Ga1 In1 Mg1 O4 (R3m) by PBEsol0 -> calculated bandgap 4.33 eV